{"formula": "Sn2Ge2Se3Te", "sg": "Pm, monoclinic", "case": "uniaxial [010] strain of +4.5%, laterally clamped", "xc": "r2SCAN+rVV10", "strain energy per atom [meV/atom]": 11.68, "σ (uniaxial, tension positive) [GPa]": 2.934}
{"formula": "Rh3Sn", "sg": "P63/mmc, hexagonal", "xc": "AM05", "cell volume per atom [Å³/atom]": 14.8}